Computed values

Task: estimate the r2SCAN result for Si16C15N (I-43m, #217).
Answer: lowest plasma energy ħω_p over all polarisations 3.07 eV, second-highest principal plasma energy divided by the highest 1, solar-weighted absorptance of a planar surface 72 %, daylight transmittance at a film thickness of 10 nm 94 %, −Re(ε)/Im(ε) at a wavelength of 633 nm 0.00 and reflectance (633 nm) 12 %

Task: estimate the r2SCAN result for a MgGe3P2(103) slab (I-4m2, #119).
Answer: surface formation energy 0.85 J m⁻²

Q: What does r2SCAN give for CuB6TeSe (Aea2, #41)?
A: The formation energy per atom is -0.16 eV per atom.

Task: estimate the r2SCAN result for MAX-phase InZr2N.
Answer: formation energy per atom -1.22 eV per atom